Q: What does LDA give for AgYTe2 (space group R3m)?
A: The E_form is -0.62 eV per atom.

Q: What does HSE give for Z-phase NbCrN (remark: without LO-TO splitting)?
A: The highest-frequency Γ mode without LO–TO splitting is 595 cm⁻¹.